DFT results

* Br loss from Ta(NH3)Br3* to give Ta(NH3)Br2* and Br* on the N-terminated (10-11) facet of epsilon-TaN: r²SCAN+rVV10//rev-vdW-DF2 (remark: this method puts whole depositions too far uphill) reaction energy with each species adsorbed separately -0.49 eV
* the gas-phase reaction Si(nBu)(OMe)3 → SiH(OMe)3 + C4H8, C4H8: 1-butene: PBE0-D3(BJ) transition-state imaginary wavenumber (magnitude) 519 cm^-1, TS C-H bond distance (cleaving bond) 1.814 Å, TS Si-C bond distance (cleaving bond) 2.144 Å, R_TS(Si-H) for bond formation 1.578 Å
* SiH2I2 adsorbed on amorphous Si3N4 with 4.3 NH2 and 4.3 NH per nm², coverage 0.86 × 10¹⁴ cm⁻², molecular state: ωB97M-V//r²SCAN+rVV10 (remark: not checked against measurements; partly dissociated, with a bond stretched by over 18%; one small patch, and a learned potential made the glass; the surface is metastable, as it has a lower form) energy of adsorption, negative when adsorption is favorable -1.13 eV
* Al/Nb-terminated A15 Nb3Al(100) with a flat, clean surface, primitive surface cell: PBEsol + Boltzmann transport (remark: the same calculation in r2SCAN missed its lab check on pure metals) non-specularity 1 − p of electron scattering (0 if specular) 0.389, one surface's contribution to (ρ − ρ_0)d in a thick film, averaged over all current directions 4.80 μΩ cm nm, Δρ·t per surface in the large-thickness limit (current along the higher-conductivity of two perpendicular in-plane axes) 4.56 μΩ cm nm, resistivity increase times film thickness per surface in the thick-film limit, for current along the more resistive of two perpendicular surface axes 5.03 μΩ cm nm, complement of the specularity parameter, 1 - p, before structural relaxation (0 for specular scattering) 0.422, dρ/d(1/t) per surface in the thick-film limit for specularity parameter p = 0 12.35 μΩ cm nm
* Si-O hydrolysis aided by H2NCH2CH2NH2 (aqueous, SiO2 modeled as the cluster Si(OSiH3)F2-OSiH3), associative pathway, 3 additional explicit waters, etchant concentration 1 mol/L: r²SCAN-D4/SMD//B3LYP-D4 (remark: this method missed its lab check) G_rel of the 4th TS (Si–O bond-breaking step, 25 °C, separated reactants as reference) 8.2 kJ mol⁻¹, Gibbs free energy of the product complex relative to the separated reactants at 25 °C -23.7 kJ mol⁻¹
* hydroxylated β-Ga2O3(010), with 5.8 terminal OH and 5.8 bridging OH per nm², after adsorbing 5.8 HCl per nm², 1.37 nm² cell: r²SCAN+rVV10 (remark: a rebuilt layer, which a real surface needn't reach) mean Bader charge before modification of surface Ga bonded to 1 Cl of the added atoms 2.00 e, mean atoms-in-molecules (AIM) Bader charge after the modification for surface Ga having 1 added Cl in its coordination shell 2.01 e, average initial length of the Ga–O back bonds left unbroken by the modification, for surface Ga atoms that bond to 1 added Cl 1.939 Å, mean bond distance from surface Ga carrying 1 added Cl to its back-bonded O neighbors, intact bonds, after modification 1.968 Å
* a free-standing (100) film of 6 cation layers cut from antipolar orthorhombic (Pbca) ZrO2, indexed on a 10.1 × 5.3 × 5.1 Å cell, with 2 NH3 taken up on each face per 27 Å² cell: r²SCAN+rVV10 (remark: not checked against measurements; sensitive to the arrangement of H; the k-mesh can miss a band edge) average bulk-based EA of the two surfaces 0.30 eV
* gas-phase reaction Zr(NMe2)2(OH)2 → Zr(NMe2)(OH)2 + NMe2: PBE0-D3(BJ) (remark: not checked against measurements) BDE_298 338.5 kJ mol⁻¹, reaction entropy at 298 K and 1 bar 167 J/(mol K)
* pre-reaction complex of the gas-phase reaction HfCl4 + SiF(OSiH3)3 → HfCl3F + SiCl(OSiH3)3, singlet; second reactant: a molecular model of a fluoride; surface modeled: silica: PBE0-D3(BJ)//ωB97X-D3(BJ) (remark: not checked against measurements) ΔH_298 with respect to the isolated reactants -42.4 kJ mol⁻¹
* amorphous InGaZnO4, O atom (bonded to 1 In and 2 Ga; 2.76 Å from the defect) at an O vacancy holding two H (charge 0; as two H on metals; the missing O was bonded to 2 In and 1 Ga; nearest metals In at 2.0 Å, Ga at 2.0 Å, In at 2.9 Å, Ga at 3.6 Å and Ga at 3.9 Å): LAK on r²SCAN geometries (remark: such values missed their lab check; a learned potential made the glass; includes a lasting rearrangement of the glass) C_Q(¹⁷O) 4.52 MHz
* uncovered (111) face of aluminum, Si atom (bonded to N and 3 C) of intact adsorbed SiMe3(NMe2), 0.91 nm⁻² coverage: r²SCAN on r²SCAN+rVV10 geometries (remark: the hole is probably overscreened in this small cell) Bader charge of Si with the core hole (hole charge included) 2.02 e, adsorbate's uptake of Bader electrons in response to core ionisation (overstates the charge transfer) 0.37
* amorphous SiO2 with 4.1 OH per nm², MoO2Cl2 adsorbed on a full inhibitor layer of 1,2,4-triazole (bound by triazole + OH* → C2H2N3* + H2O; 3.4 per nm²), less one molecule per cell,, 1.45 nm² cell: r²SCAN+rVV10 (remark: one patch of a glass that a learned potential made; the slab has a lower form) nearest-neighbour distance from the molecule's Mo to inhibitor N 2.43 Å, height of the precursor Mo atom above the topmost heavy atom of the undisturbed layer 0.6 Å, Bader charge of the adsorbate -0.11 e